We ran collision-limit rate theory on ωB97M-V//ωB97X-D3(BJ) on the gas-phase protolysis AlF3 + CH3SH → Al(CH3S)F2 + HF (remark: this method missed its lab check on rates; no saddle was found, and the real rate may be far lower) and found that its log10 of an upper bound on the reaction probability per collision (100 °C, high-pressure limit) is -10.3, its log10 of an upper bound on the reaction probability per collision (200 °C, high-pressure limit) is -8.2, its log10 of an upper bound on the reaction probability per collision (300 °C, high-pressure limit) is -6.8 and its log10 of an upper bound on the reaction probability per collision (400 °C, high-pressure limit) is -5.9.
We ran collision-limit rate theory on ωB97M-V//ωB97X-D3(BJ) on the gas-phase abstraction reaction Ru(C4H6)(PhEt) + Br → Ru(cyclo[C(CH$_{2}$CH$_{2}$)CHCHCHCHCH])(CH$_{2}$CHCHCH$_{2}$) + HBr (PhEt: ethylbenzene) (remark: not checked against measurements; no saddle was found, and the real rate may be far lower; the pair may be trapped as a complex) and found that its log10 of an upper bound on the reaction probability per collision (100 °C, high-pressure limit) is -7.4, its log10 of an upper bound on the reaction probability per collision (200 °C, high-pressure limit) is -5.5, its log10 of an upper bound on the reaction probability per collision (300 °C, high-pressure limit) is -4.2 and its log10 of an upper bound on the reaction probability per collision (400 °C, high-pressure limit) is -3.3.
We ran collision-limit rate theory on ωB97M-V//ωB97X-D3(BJ) on the gas-phase ligand-exchange reaction NbH$_{3}$Cl$_{2}$ + AlH$_{3}$ → NbH$_{4}$Cl + AlH$_{2}$Cl (remark: not checked against measurements; no saddle was found, and the real rate may be far lower; the pair may be trapped as a complex) and found that its log10 of an upper bound on the reaction probability per collision (100 °C, high-pressure limit) is -5.1, its log10 of an upper bound on the reaction probability per collision (200 °C, high-pressure limit) is -3.8, its log10 of an upper bound on the reaction probability per collision (300 °C, high-pressure limit) is -2.9 and its log10 of an upper bound on the reaction probability per collision (400 °C, high-pressure limit) is -2.3.
We ran collision-limit rate theory on ωB97M-V//ωB97X-D3(BJ) on the gas-phase ligand exchange Ir(cod)Cp + AlCl3 → Ir(cod)Cl + AlCpCl2 (cod: 1,5-cyclooctadiene) (remark: not checked against measurements; no saddle was found, and the real rate may be far lower; one step's saddle wasn't found in DFT) and found that its log10 of an upper bound on the reaction probability per collision (100 °C, high-pressure limit) is -20.8, its log10 of an upper bound on the reaction probability per collision (200 °C, high-pressure limit) is -16.0, its log10 of an upper bound on the reaction probability per collision (300 °C, high-pressure limit) is -12.9 and its log10 of an upper bound on the reaction probability per collision (400 °C, high-pressure limit) is -10.8.